Calculated properties

With r2SCAN+rVV10, we obtain for an Al atom (bonded to H and 2 C, and to 3 Rh of the surface) of intact adsorbed AlHMe2 on clean Rh(111) (θ = 1.01 nm⁻²) (remark: at best metastable, as a reacted form is lower) a bond length Al-H of 1.58 Å, a bond length Al-C of 2.29 Å, a shortest bond length Al-Rh (to the surface) of 2.45 Å, a longest bond length Al-Rh (to the surface) of 2.46 Å and a height above the adsorbate-free surface's top heavy atom of 2.0 Å.